We ran vdW-DF2 on ruthenocene on a clean iridium (111) surface (molecular adsorption, coverage 0.98 nm⁻²) (remark: partly dissociated, with a bond stretched by over 18%; at best metastable, as a reacted form is lower in r2SCAN+rVV10) and found that its closest bonding distance of adsorbate Ru to surface Ir is 2.66 Å.